## (101) surface of α-cristobalite SiO2 with 4.9 Q³ silanols/nm², band of the bend of OH bonded to Hf and Si (one mode per cell) at the reacting site after the step Hf-O-H* + SiCl4 → Hf-O-SiCl3* + HCl (earlier: HfCl4 binds at O-H and loses Cl as HCl, then H2O replaces the grafted group's Cl with OH, releasing HCl (three times)), lateral cell size 1.6 nm²
rev-vdW-DF2 results
remark: not checked against measurements; the product may have lower forms
infrared intensity (per cell, field normal to the surface): 30 km/mol

## amorphous InGaZnO4 with 6.9 OH groups/nm², surface O atom (bonded to Zn and Ga, and to O of the adsorbate; 0.6 Å below the adsorbate-free surface's top heavy atom) beside intact adsorbed O3, adsorbed at an areal density of 0.86/nm²
r2SCAN on r2SCAN+rVV10 geometries results
remark: one small patch, and a learned potential made the glass; the surface is metastable, as it has a lower form; a bond of the surface opens; less sure, as electrons probably drifted into a level that the hole pulls down
Bader charge of O (with the core hole, counting its charge): -0.45 e

## polar o-HfO2 with 3.12% of the cations replaced by Ca and 1.56% of the O sites left vacant as compensation, (111) layer biaxially strained by +3%, one Hf31CaO63 quasirandom cell, no configurational averaging
DFT (r2SCAN) results
remark: not checked against measurements
lattice constant a: 5.328 Å
lattice constant b: 5.098 Å
lattice constant c: 5.122 Å

## amorphous form of In2O3, In atom (bonded to 6 O; 3.44 Å from the defect) at interstitial H (charge -1; as H on metal; nearest metals In at 1.9 Å, In at 1.9 Å, In at 2.7 Å, In at 2.7 Å and In at 3.4 Å)
DFT (r2SCAN) results
remark: such values missed their lab check, which had only other elements; a learned potential made the glass; usually not the lowest form at this charge; includes a lasting rearrangement of the glass
quadrupole coupling C_Q of ¹¹⁵In: -145 MHz
field-gradient asymmetry η: 0.75